Simulation summary

crystal, symmetry, functional, B0 [GPa]
HfNbMn₂, P4/mmm, MACE-MPA-0 (machine-learned potential), 192
Fe₁₃CoIr₂, P4/mmm, DFT-r2SCAN, 203